According to GGA-PBE, alpha-iron(001) surface (slab thickness = 5.7 Å) has a mean distance to the nearest neighbour of 2.436 Å, a distance between the film's outermost nuclei of 4.280 Å and a shortest distance between two atoms of 2.436 Å.
According to GGA-PBE, a (001)-cut slab of nickel monosilicide (about 8 Å thick, with aluminum in place of the outermost silicon) has a mean distance to the nearest neighbour of 2.286 Å, a height between the outermost atoms of 7.181 Å and a distance from a replaced site to the nearest atom of the rest of the film of 2.335 Å.
At the GGA-PBEsol level, SnSi3CGe3(010) surface (Cm) (slab thickness = 11.4 Å) shows a mean distance to the nearest neighbour of 2.152 Å, a distance between the film's outermost nuclei of 9.650 Å and a shortest distance between two atoms of 1.840 Å.
According to GGA-PBEsol, NbW2SiGe5(010) surface (Cm) (slab thickness = 9.3 Å) has a mean distance to the nearest neighbour of 2.593 Å, a distance between the film's outermost nuclei of 7.309 Å and a shortest distance between two atoms of 2.503 Å.
According to GGA-PBEsol, YSc2AlN4(010) surface (Cm) (slab thickness = 4.7 Å) has a mean distance to the nearest neighbour of 2.044 Å, a distance between the film's outermost nuclei of 3.326 Å and a shortest distance between two atoms of 1.832 Å.
According to DFT-LDA, zincblende cadmium telluride(110) surface (F-43m) (slab thickness = 6.8 Å) has a mean distance to the nearest neighbour of 2.744 Å, a distance between the film's outermost nuclei of 4.928 Å and a shortest distance between two atoms of 2.733 Å.
At the GGA-PBEsol level, the (100) surface of HfNi2Si2 (I4/mmm) (7.4 Å film) shows a mean distance to the nearest neighbour of 2.339 Å, a distance between the film's outermost nuclei of 6.032 Å and a shortest distance between two atoms of 2.214 Å.
According to r2SCAN meta-GGA, PbMgSe2(11-20) surface (R-3m) (slab thickness = 6.1 Å) has a mean distance to the nearest neighbour of 2.718 Å, a distance between the film's outermost nuclei of 4.287 Å and a shortest distance between two atoms of 2.572 Å.